First-principles data

gaseous Ir(EtCp)2, name: bis(ethylcyclopentadienyl)iridium
functional: ωB97M-V//ωB97X-D3(BJ)
remark: not checked against measurements
vertical IP: 4.52 eV
IE_ad: 3.79 eV
adiabatic electron affinity EA_ad: 0.46 eV
anion vertical detachment energy: 1.40 eV

gaseous Ga(NHMe), name: (methylamido)gallium
functional: CCSD(T)//ωB97X-D3(BJ)
vertical IP: 8.58 eV